Computed values

We ran LAK on r2SCAN geometries on a Ga atom (with a share of the trapped electrons; neighbours O at 1.80 and 1.93 Å; nearest metal In at 2.66 Å; 1.65 Å from the defect) at an O vacancy holding one H (charge -1; as H on metal; the missing O was bonded to 1 In and 2 Ga; nearest metals Ga at 1.6 Å, Ga at 1.8 Å, In at 2.3 Å, Zn at 3.2 Å and Zn at 3.2 Å) in low-density a-InGaZnO4 model with ρ = 4.75 g·cm⁻³ (remark: such values missed their lab check; a learned potential made the glass; metals trap two of the electrons, and in HSE06 such forms are almost never as stable as charge +1) and found that its quadrupole coupling C_Q of ⁷¹Ga is 52.7 MHz and its field-gradient asymmetry η is 0.71.